With DD-r2SCAN, we obtain for P replacing O in α-quartz silica (net magnetization 1 μB (q = +2), 2 μB (q = +1), metastable geometry for q = +2) (remark: it has rearranged away from the named sites; the spin is unsure; one vibration describes it poorly; such barriers missed their lab check, and real ones can be far lower) an Eb (Marcus), electron capture, q = +2 of 1.77 eV, a classical h⁺ capture barrier (CCD curve crossing, q_initial = +1) of 0.07 eV and a non-radiative hole-capture barrier by Marcus theory, starting from charge state +1 of 0.00 eV.
With HSE06, we obtain for interstitial H near the interface of SiO2 on 4H-SiC(1-100) (2.9 Å into the 4H-SiC from interface 1, bonded to 1 C + 1 Si at charge +1, bonded to 3 Si at charge -1) (remark: one site in one model; shallow levels aren't counted; its depth differs with its charge) a stable charge state at the VBM of 4H-SiC of 1 e and an equilibrium charge state at EF = EC in 4H-SiC of -1 e.
Calculations on Nb on Hf's site in monoclinic HfO2 (space group P21/c) (net spin 1 μB at charge 0 and 2 μB at charge -1) with DD-r2SCAN (remark: the host also self-traps holes; such values missed their lab check) yield an Eem^vert (h⁺ capture, initial q = -1) of 3.90 eV and a vertical hole photoionization energy of the defect in charge state 0 of 5.82 eV.
Calculations on an O atom (bonded to 1 In and 2 Ga; 2.38 Å from the defect) at an O vacancy holding one H (charge +1; as H on metal; the missing O was bonded to 2 In, 1 Ga and 1 Zn; nearest metals Ga at 1.8 Å, Zn at 2.0 Å, In at 2.5 Å, In at 3.1 Å and In at 3.7 Å) in amorphous InGaZnO4 with a low mass density of 5.24 g cm⁻³ with LAK on r2SCAN geometries (remark: such values missed their lab check; a learned potential made the glass) yield a C_Q(¹⁷O) of 3.93 MHz.
With LAK + Boltzmann transport with a constant mean free path, we obtain for LaRhSn (space group P-62m) (crystal structure from r2SCAN) (remark: the same calculation in r2SCAN missed its lab check) a Hall carrier density at 295 K from the absolute value of the average Hall coefficient of 3.45 ×10²² cm⁻³ and a Hall-effect mobility at 295 K per nm of carrier mean free path of 0.882 cm² V⁻¹ s⁻¹.
Calculations on dissociation of adsorbed AlHI into AlI* and H* on Al-terminated θ-CuAl2(001) with harmonic transition-state theory on RPBE//rev-vdW-DF2 yield a log₁₀ of the forward rate constant kf (s⁻¹) at 200 °C of 8.4, a log₁₀ of the forward rate constant kf (s⁻¹) at 300 °C of 9.2, a log₁₀ of the forward rate constant kf (s⁻¹) at 400 °C of 9.8 and a 300 °C reverse rate constant per site at unit coverages, log10(k/s⁻¹) of 9.9.
With LDA, we obtain for TiO2 in the rutile structure with B on 2 of the Ti sites and 1 O site left vacant in 12 formula units (lowest-energy configuration found, relaxed to zero stress, space group P1, parent rutile axes with a ≤ b) (remark: the same calculation in r2SCAN+rVV10 missed its lab check; the rutile cell is partly reconstructed; the rutile cell can't hold a distortion that may lower it; the cell is polar, so this may be a frozen ferroelectric's response; undoped rutile TiO2 comes out much too soft) a soft-mode frequency along the a axis of 88 1/cm, a polar soft-mode frequency ωSM along b of 142 1/cm, a soft-mode frequency ωs in the c direction of 131 1/cm, a soft-mode fraction of the ionic dielectric tensor component ε_ion,aa of 0.10, a soft-mode dielectric strength normalised to the sum over all polar phonons (E ∥ b) of 0.12 and a fractional soft-mode contribution to ε_ion along c of 0.12.
With r2SCAN+rVV10, we obtain for the non-polar Pbcn phase of HfO2 with 6.25% of the cations replaced by Si (in-plane lattice fixed to the polar phase's (001) plane at 0% biaxial strain, most stable orientation of this phase, one Hf30Si2O64 special quasirandom structure) a CN_eff(Si) of 5.9, a mean bond length around Si of 1.851 angstrom, a CN_eff(Hf) of 5.9, a mean bond length around Hf of 2.098 angstrom, a CN_eff(O) of 2.8 and a mean bond length around O of 2.071 angstrom.